Formula; Space group; System; measured; Theory; Remark; Theoretical band gap [eV]
cesium silver protactinium telluride Cs2AgPaTe4; Fddd; -; -; DFT-r2SCAN; -; 1.2
NaTiW5Si12N24; Pmm2; -; -; r2SCAN+rVV10; -; 0.0
rutile SnO2; P42/mnm; -; band gap 3.5 eV (rutile); DFT-HSE06; -; 2.8
BaYGaTaN3; P21/m; -; -; DFT-r2SCAN; -; 0.0
europium iridium carbide Eu3IrC4; C2/m; -; -; r2SCAN+rVV10; -; 0.0
Co4NbNTe4; I4/m; -; -; DFT-r2SCAN; -; 0.0
calcium yttrium thorium telluride CaY2ThTe6; P-31m; -; -; r2SCAN+rVV10; -; 1.6
Cu4As7TeO24; C2; -; -; DFT-r2SCAN; -; 0.0
SrAl2Ge2O8; P-3; -; -; DFT-HSE06; -; 5.7
thorium aluminum carbide ThAl4C4; P2/m; -; -; DFT-HSE06; -; 0.7
Cu3TaTe4; P-43m; -; -; DFT-HSE06; -; 1.7
CsSc2ZrSbTe3; R3m; -; -; DFT-r2SCAN; -; 0.0
BaMg5Nb5O17(PO4); P1; no spin; -; r2SCANh; -; 4.9
NaMgZnBeScSe5; Pm; -; -; HSEsol; -; 2.2
thallium silver selenide TlAg2Se2; I4/mmm; -; -; DFT-r2SCAN; -; 0.0
tungsten telluride W3Te4; R-3; -; -; DFT-HSE06; without spin-orbit coupling; 0.0